DFT results

LDA run on γ-TiAl, -1% uniaxial strain along [001] finished: cell volume per atom = 15.3 Å^3/atom
r2SCAN+D3(BJ) run on orthorhombic ordered Cd0.5Zn0.5S (Pmn21, no. 31) finished: cell volume per atom = 21.9 Å^3/atom